Simulation summary

a free-standing (001) film of 4 cation layers cut from polar orthorhombic (Pca21) Hf0.5Zr0.5O2 (polar axis c, Hf and Zr in alternate planes, with 2 × (O replaced by 2 F) on each face per 26 Å² cell, faces named by its polarization as cut) was studied in HSE06 on r2SCAN+rVV10 geometries (remark: not checked against measurements; the film left that phase as it relaxed, and what it became depends on the search), where its excess energy per surface area (mean of both faces, relative to the crystal and free HF and H2O at 0 K) equals -1.507 J/m², its energy relative to the bulk monoclinic (P21/c) phase and free HF and H2O at 0 K equals -554.9 meV per cation and its vacuum level at the polarization's positive face minus that at its negative face equals 0.00 eV.